W3MoO12 (P4/mmm), +3.38% shear strain between [100] and [001]
functional: PBEsol
E_strain: 3.328 meV/atom
tangential stress: 2.293 GPa

AlGa3O6 (Cm, #8), +1.5% axial strain along [001] at fixed cross-section
functional: GFN1-xTB (tight binding)
E_strain: 1.730 meV/atom
tension-positive uniaxial stress: 3.313 GPa